Computed values

[r²SCAN] Ti4C3S (space group No. 194): shear modulus of elasticity = 166 GPa, elastic modulus = 398 GPa
[r2SCAN+rVV10] HgSn8 (space group No. 25): shear modulus of elasticity = 21 GPa, elastic modulus = 55 GPa
[r2SCAN+rVV10] Cs8Rb2Hf5O2F30 (space group P-1): shear modulus of elasticity = 14 GPa, elastic modulus = 36 GPa
[r²SCAN] SrGe2O5 (space group No. 62): shear modulus of elasticity = 25 GPa, elastic modulus = 63 GPa
[r²SCAN] C14 ScOs2: shear modulus of elasticity = 64 GPa, elastic modulus = 177 GPa
[r2SCAN+U] RbCuO2 (space group No. 47): shear modulus of elasticity = 30 GPa, elastic modulus = 76 GPa
[r²SCAN] rutile manganese difluoride: shear modulus of elasticity = 29 GPa, elastic modulus = 79 GPa; vs expt.: shear modulus 31.65 GPa (rutile, 300 K, Hill average of single-crystal constants, pulse ultrasonic)
[r²SCAN] Li2ThAs2 (space group No. 164): shear modulus of elasticity = 38 GPa, elastic modulus = 93 GPa
[r2SCAN+rVV10] LaRhS3 (space group Pnma): shear modulus of elasticity = 49 GPa, elastic modulus = 127 GPa
[r²SCAN] BaBi2O (space group P-3m1): shear modulus of elasticity = 11 GPa, elastic modulus = 29 GPa
[r²SCAN] Sr2RhCd (space group No. 225): shear modulus of elasticity = 14 GPa, elastic modulus = 39 GPa
[r²SCAN] RuAl3 (space group No. 139): shear modulus of elasticity = 77 GPa, elastic modulus = 199 GPa
[r2SCAN+rVV10] rhombohedral neodymium oxyfluoride: shear modulus of elasticity = 63 GPa, elastic modulus = 164 GPa
[r²SCAN] Li3Ag2Zn4 (space group No. 164): shear modulus of elasticity = 21 GPa, elastic modulus = 58 GPa
[r2SCAN+U] ScMo3O7(OH) (space group P63mc): shear modulus of elasticity = 72 GPa, elastic modulus = 186 GPa
[GGA-PBEsol] LiAg2Ge (space group No. 225): shear modulus of elasticity = 27 GPa, elastic modulus = 74 GPa